Calculated properties

At the a test of r2SCAN+U's magnetic order (no splitting calculated) level, LuTiO3 perovskite (remark: not an altermagnet) shows a mean altermagnetic spin-splitting energy calculated with the HSE06 hybrid functional of 0.000 eV.
According to DFT-HSE06, Mn2FeF6 (P42/mnm) has a mean altermagnetic spin-splitting energy calculated with the HSE06 hybrid functional of 0.024 eV.
At the DFT-HSE06 level, the zirconium technetium oxide ZrTcO4 (P-421m) shows a mean altermagnetic spin-splitting energy calculated with the HSE06 hybrid functional of 0.105 eV.
According to DFT-HSE06, RuSbO4 (I41md) has a mean altermagnetic spin-splitting energy calculated with the HSE06 hybrid functional of 0.093 eV.
At the a test of r2SCAN+rVV10's magnetic order (no splitting calculated) level, Mn2HSBr (I4mm) (remark: not an altermagnet, but too close in energy to one to be ranked) shows a mean altermagnetic spin-splitting energy calculated with the HSE06 hybrid functional of 0.000 eV.
According to a study of an altermagnet's splitting in HSE06 (with r2SCAN+U's k-mesh correction), rutile CoF2 (remark: from a coarse k-mesh) has a mean altermagnetic spin-splitting energy calculated with the HSE06 hybrid functional of 0.021 eV.
At the a test of r2SCAN+U's magnetic order (no splitting calculated) level, CrO(OH) (Pmn21) shows a mean altermagnetic spin-splitting energy calculated with the HSE06 hybrid functional of 0.000 eV.
According to a test of r2SCAN+U's magnetic order (no splitting calculated), Li4SrLa15Co4O32 (C2) (remark: not an altermagnet) has a mean altermagnetic spin-splitting energy calculated with the HSE06 hybrid functional of 0.000 eV.
At the a test of r2SCAN+U's magnetic order (no splitting calculated) level, the manganese iron fluoride MnFeF6 (P1) shows a mean altermagnetic spin-splitting energy calculated with the HSE06 hybrid functional of 0.000 eV.
At the a test of r2SCAN+U's magnetic order (no splitting calculated) level, Li2CrNbV2O8 (C2/c) (remark: not an altermagnet, but too close in energy to one to be ranked) shows a mean altermagnetic spin-splitting energy calculated with the HSE06 hybrid functional of 0.000 eV.
At the a test of r2SCAN+U's magnetic order (no splitting calculated) level, the cadmium manganese oxide Cd2MnO4 (Pbam) (remark: not an altermagnet, but too close in energy to one to be ranked) shows a mean altermagnetic spin-splitting energy calculated with the HSE06 hybrid functional of 0.000 eV.
At the DFT-HSE06 level, the iron vanadium oxide FeVO4 (Cc) shows a mean altermagnetic spin-splitting energy calculated with the HSE06 hybrid functional of 0.113 eV.
According to a test of r2SCAN+U's magnetic order (no splitting calculated), the iron vanadium oxide FeV2O5 (P-1) has a mean altermagnetic spin-splitting energy calculated with the HSE06 hybrid functional of 0.000 eV.
According to DFT-HSE06, tephroite (Mn2SiO4) has a mean altermagnetic spin-splitting energy calculated with the HSE06 hybrid functional of 0.021 eV.
At the DFT-HSE06 level, Ge2MoO6 (I41md) shows a mean altermagnetic spin-splitting energy calculated with the HSE06 hybrid functional of 0.036 eV.
According to a test of r2SCAN's magnetic order (no splitting calculated), the strontium nickel nitride SrNiN (Cmcm) (remark: not an altermagnet) has a mean altermagnetic spin-splitting energy calculated with the HSE06 hybrid functional of 0.000 eV.
According to a test of r2SCAN's magnetic order (no splitting calculated), the cerium manganese selenide Ce2MnSe4 (P21) (remark: not an altermagnet, but too close in energy to one to be ranked) has a mean altermagnetic spin-splitting energy calculated with the HSE06 hybrid functional of 0.000 eV.
At the a study of an altermagnet's splitting in HSE06 (with r2SCAN+U's k-mesh correction) level, Fe2O(PO4) (C2/c) (remark: from a coarse k-mesh) shows a mean altermagnetic spin-splitting energy calculated with the HSE06 hybrid functional of 0.304 eV.
According to a test of r2SCAN's magnetic order (no splitting calculated), the manganese tantalum oxide Mn2TaO6 (P42nm) has a mean altermagnetic spin-splitting energy calculated with the HSE06 hybrid functional of 0.000 eV.
According to DFT-HSE06, the scandium osmium oxide ScOsO4 (P-421m) has a mean altermagnetic spin-splitting energy calculated with the HSE06 hybrid functional of 0.108 eV.
At the a test of r2SCAN+U's magnetic order (no splitting calculated) level, the indium vanadium oxide InV3O8 (C2/c) (remark: not an altermagnet) shows a mean altermagnetic spin-splitting energy calculated with the HSE06 hybrid functional of 0.000 eV.
According to DFT-HSE06, the rubidium platinum chromium telluride Rb2PtCr2Te4 (Fmmm) has a mean altermagnetic spin-splitting energy calculated with the HSE06 hybrid functional of 0.054 eV.
According to a test of r2SCAN+U's magnetic order (no splitting calculated), CuMgNi2O4 (C2/m) (remark: not an altermagnet) has a mean altermagnetic spin-splitting energy calculated with the HSE06 hybrid functional of 0.000 eV.
At the a test of r2SCAN's magnetic order (no splitting calculated) level, Gd2Si2O7 (P21/c) (remark: not an altermagnet, but too close in energy to one to be ranked) shows a mean altermagnetic spin-splitting energy calculated with the HSE06 hybrid functional of 0.000 eV.